{"formula": "monoclinic InGaZnO4 (IGZO)", "sg": "No. 10", "case": "gallium on the zinc site neighboring lithium on the zinc site, Ga and Zn ordered in rows, charge 0, atom: Ga with 5 O at 1.88 to 2.13 Å, part of the defect", "xc": "HSE06 ΔSCF on r2SCAN geometries", "remark": "such values missed their lab check, which had only other elements", "Ga 2p core-level shift relative to the perfect crystal [eV]": 0.21}